We ran r²SCAN molecular dynamics on the recoil ejection of Br from the surface of initially bare Si(100), with buckled dimers (p(2×2)), then modified (added Br: 6.8 per nm²) (kick along the outward normal to the Br atom, which has 1 Br-Si bond to the surface and is outermost, 1.18 nm² cell at 0 K, one trajectory after a recoil of 4.868 eV) and found that its greatest force pulling the Br back is 2.36 eV/Å, its rise of the Br at the greatest force is 0.62 Å, its angle of its flight from the normal (as the Br comes clear) is 18 degrees, its kinetic energy of its lateral motion (as the Br comes clear) is 0.05 eV, its kinetic energy of the slab (as the Br comes clear) is 0.67 eV and its largest displacement in the slab (as the Br comes clear) is 0.34 Å.